Calculated properties

CdZnO2 (Cm), started as Cm (form 2) by hybrid DFT (HSE06) -> theoretical lowest direct band-gap energy E_dir 1.543 eV
Mg3PAs (Pmm2, No. 25), +3% equibiaxial strain in (010), other strain components zero by GW (G₀W₀@PBE) -> theoretical lowest direct band-gap energy E_dir 1.816 eV
magnesium tin oxide MgSnO2 (P4mm, No. 99) by PBE0@PBE -> theoretical lowest direct band-gap energy E_dir 3.459 eV
lead zirconate titanate 50/50 (Amm2, No. 38) by hybrid DFT (HSE06) -> theoretical lowest direct band-gap energy E_dir 3.900 eV